First-principles data

r2SCAN meta-GGA gives Rb$_{2}$PtF$_{4}$ (P4/mmm, No. 123) a zz component of the Rb electric-field-gradient tensor in its principal axis system of 2.18 ×10²¹ V/m², a quadrupole asymmetry parameter for rubidium of 0.13, an unsigned quadrupole coupling constant (QCC) of Rb of 7.04 MHz, a highest NQR transition frequency for Rb of 3.53 MHz, a zz component of the F electric-field-gradient tensor in its principal axis system of 16.2 ×10²¹ V/m² and a quadrupole asymmetry parameter for fluorine of 0.01.
r²SCAN shifted to the HSE06 gap predicts that Rb$_{3}$Bi(PO$_{4}$)$_{2}$ (P-3m1, No. 164) has an ordinary refractive index at 589 nm of 1.71 and a n (E ∥ c, λ = 589 nm) of 1.73.
r²SCAN+rVV10 predicts that LaSbTe (I4/mmm) has a formation energy per atom of -1.48 eV per atom.
r²SCAN+rVV10 gives Y8BiSb5 (I-4) an Y–Sb nearest-neighbor distance of 3.07 Å and an Y–Bi nearest-neighbor distance of 3.12 Å.
HSE06 hybrid DFT predicts that CuF$_{2}$ (Pbcn, No. 60) has a computed E$_{g}$^dir of 4.92 eV.
r²SCAN+rVV10 predicts that TcOF4 (P63/m) has a zz component of the Tc electric-field-gradient tensor in its principal axis system of 27.8 ×10²¹ V/m², a quadrupole asymmetry parameter for technetium of 0.20, an unsigned quadrupole coupling constant (QCC) of Tc of 86.6 MHz, a highest NQR transition frequency for Tc of 14.4 MHz, a zz component of the O electric-field-gradient tensor in its principal axis system of -2.15 ×10²¹ V/m² and a quadrupole asymmetry parameter for oxygen of 0.49.
r2SCAN meta-GGA predicts that ScSnO2F (P4mm) has a zz component of the O electric-field-gradient tensor in its principal axis system of 3.29 ×10²¹ V/m², a quadrupole asymmetry parameter for oxygen of 0.39, an unsigned quadrupole coupling constant (QCC) of O of 2.04 MHz, a highest NQR transition frequency for O of 0.594 MHz, a zz component of the F electric-field-gradient tensor in its principal axis system of 3.03 ×10²¹ V/m² and a quadrupole asymmetry parameter for fluorine of 0.00.
r2SCAN meta-GGA predicts that LuNiGe$_{3}$ (Cmmm, No. 65) has a Ni–Ge nearest-neighbor distance of 2.25 Å and a Lu–Ge nearest-neighbor distance of 3.03 Å.
r2SCAN meta-GGA gives CsPtTeO$_{6}$ (P312, No. 149) an elastic stiffness C11 of 145 GPa, an elastic stiffness C12 of 80.5 GPa, an elastic stiffness C13 of 20.0 GPa, an elastic stiffness C33 of 55.9 GPa, an elastic stiffness C44 of 11.8 GPa and an elastic stiffness C15 of -5.0 GPa.
r2SCAN meta-GGA gives Hf4Rh5In (P4/mmm) an interband part of Im ε(ω) at a photon energy of 3 eV of 11 and an interband part of Im ε(ω) at a photon energy of 5 eV of 13.
r2SCAN meta-GGA predicts that Ti3Se (P42/n) has a N(E$_{F}$) of 0.68 per eV per atom.
r2SCAN meta-GGA predicts that YRh2Si4 (Pnma) has a formation energy per atom of -0.78 eV per atom.
r²SCAN+U predicts that AgMgNiCl6 (C2/c) has a magnetic moment on the silver atom of -0.34 μ_B and a magnetic moment on the nickel atom of 1.61 μ_B.
r2SCAN meta-GGA gives K$_{3}$Gd(BO$_{3}$)$_{2}$ (Pnnm, No. 58) a 2p orbital population per B atom (occupied states) of 1.1, a centre of gravity of the occupied B 2p states with respect to the top of the valence band of -4.15 eV, a 2p orbital population per O atom (occupied states) of 5.0 and a centre of gravity of the occupied O 2p states with respect to the top of the valence band of -2.50 eV.
r²SCAN + spin-orbit coupling predicts that SrIn$_{2}$P$_{2}$ (P2$_{1}$/m, No. 11) has a spin splitting of the valence band of 0.00 meV, a linear spin-splitting coefficient for holes of 0.00 eV Å, a conduction-band spin splitting of 0.00 meV and a spin-splitting parameter α of the conduction band of 0.00 eV Å.
r²SCAN + spin-orbit coupling gives Sr$_{2}$ScO$_{3}$Br (P4/nmm, No. 129) a spin splitting of the valence band of 0.00 meV, a linear spin-splitting coefficient for holes of 0.00 eV Å, a conduction-band spin splitting of 0.00 meV and a spin-splitting parameter α of the conduction band of 0.00 eV Å.
r2SCAN meta-GGA predicts that HfTi$_{2}$Ru$_{3}$ (P4/mmm, No. 123) has a C$_{abs}$/V of a small sphere in water (400–700 nm) of 6.9 μm²/μm³ and a C$_{abs}$/V of a small sphere in water (700–1350 nm) of 3.3 μm²/μm³.
r²SCAN+rVV10 predicts that K$_{6}$AtCl$_{5}$ (C2/m, No. 12) has an energy separation between the two highest valence bands of 0.00 eV.
r²SCAN+rVV10 predicts that CaAs$_{4}$ (P4$_{1}$2$_{1}$2, No. 92) has an electron mass m* in the basal (ab) plane of 0.80 m0 and an electron mass parallel to the c-axis of 0.67 m0.
r²SCAN+rVV10 gives YMgAlSe$_{4}$ (Imma, No. 74) an elastic stiffness C44 of 35.2 GPa, an elastic stiffness C55 of 33.8 GPa and an elastic stiffness C66 of 22.5 GPa.
r2SCAN meta-GGA predicts that Y$_{4}$AlGe$_{8}$ (Pmm2, No. 25) has a worst-axis ρ$_{0λ}$ of 101 ×10⁻¹⁶ Ω m².
r²SCAN+rVV10 gives Rb2Na2P2Se6 (C2/m) a P–Se nearest-neighbor distance of 2.19 Å, a Na–Se nearest-neighbor distance of 2.99 Å and a Rb–Se nearest-neighbor distance of 3.41 Å.
r2SCAN meta-GGA gives Y$_{4}$CON$_{2}$ (I4/mmm, No. 139) an elastic stiffness C11 of 317 GPa, an elastic stiffness C12 of 76.4 GPa, an elastic stiffness C13 of 75.6 GPa, an elastic stiffness C33 of 302 GPa, an elastic stiffness C44 of 118 GPa and an elastic stiffness C66 of 123 GPa.
r2SCAN meta-GGA gives La$_{4}$Mg$_{3}$Co (P4/mmm, No. 123) a La–Co nearest-neighbor distance of 3.14 Å and a La–Mg nearest-neighbor distance of 3.44 Å.
r2SCAN meta-GGA gives Mg$_{8}$Zn$_{2}$Sn (C2/m, No. 12) a Zn-3d N(E$_{F}$) per eV per Zn atom of 0.005, a Sn-5s N(E$_{F}$) per eV per Sn atom of 0.034 and a Sn-5p N(E$_{F}$) per eV per Sn atom of 0.44.
r2SCAN meta-GGA gives Rb$_{2}$SiF$_{6}$ (Fm-3m, No. 225) an elastic stiffness C11 of 33.8 GPa, an elastic stiffness C12 of 16.2 GPa and an elastic stiffness C44 of 9.9 GPa.
r2SCAN meta-GGA gives AlB2-type YbSi$_{2}$ a zz component of the Si electric-field-gradient tensor in its principal axis system of -1.94 ×10²¹ V/m² and a quadrupole asymmetry parameter for silicon of 0.00.
r2SCAN meta-GGA predicts that Ba$_{4}$MgGe$_{2}$N$_{6}$ (Fddd, No. 70) has a hydrostatic pressure coefficient of the energy gap of 51.2 meV/GPa, a computed hydrostatic deformation potential of the gap (dE_g/dlnV) of -3.77 eV and a bulk modulus −V(∂P/∂V) of 73.7 GPa.
r²SCAN+rVV10 gives Cs$_{2}$ZrTe$_{3}$ (Cmcm, No. 63) a hydrostatic pressure coefficient of the energy gap of -124 meV/GPa, a computed hydrostatic deformation potential of the gap (dE_g/dlnV) of 2.02 eV, a computed direct band gap deformation potential ∂E$_{g}$,dir/∂ln V of 2.02 eV and a bulk modulus −V(∂P/∂V) of 16.4 GPa.
r²SCAN+U+rVV10 shifted to the HSE06 gap gives RbFe2AuCl8 (P-1) a 589 nm refractive index for polarization 25° off the c-axis of 1.89, a refractive index at 589 nm in a direction 53° from the a axis of 1.95 and a refractive index at 589 nm in a direction 47° from the a axis of 1.99.
r2SCAN meta-GGA predicts that CsYCdF$_{6}$ (Imma, No. 74) has a hull distance of 92 meV per atom, an E$_{coh}$ of 4.66 eV per atom and a ρ$_{calc}$ of 3.90 g/cm^3.
r²SCAN+rVV10 gives La$_{2}$Ge$_{2}$Te (R-3m, No. 166) a C$_{abs}$/V of a small sphere in water (400–700 nm) of 20 μm²/μm³ and a C$_{abs}$/V of a small sphere in water (700–1350 nm) of 5.6 μm²/μm³.